Simulation summary

With PET-MAD-S 1.6 (machine-learned potential), we obtain for AlGa$_{3}$In$_{3}$As$_{7}$ in No. 160 an incompressibility of 60 GPa.
Calculations on Co$_{4}$RhTa in No. 216 with HSE (remark: doubtful: the run may have ended in a false, metastable or unconverged electronic or spin state; without LO-TO splitting) yield a highest Γ-point phonon frequency of 364 cm-1.
With SevenNet-0 (machine-learned potential), we obtain for In4AlP3Sb2 in Imm2 (at 6 GPa) a volume per atom of 26 Å³/atom.
With HSE, we obtain for In$_{2}$YCsBr$_{3}$Cl$_{3}$ in No. 1 a polycrystalline transverse sound velocity of 0.788 km/s and an elastic Debye temperature θ$_{D}$ of 77.00 K.